Computed values

## zinc sulfide ZnS in F-43m, Hg on Zn's site at the intrinsic stacking fault on (111), q = 0
r2SCAN meta-GGA results
Bader charge on Hg at the site closest to the fault plane: 0.59 e
nearest-neighbour distance of Hg at the site closest to the fault plane: 2.51 Å
mercury Bader net charge away from the fault (bulk-like site): 0.58 e
dNN(Hg) far from the fault: 2.518 Å
relaxation volume far from the fault: 11.1 Å³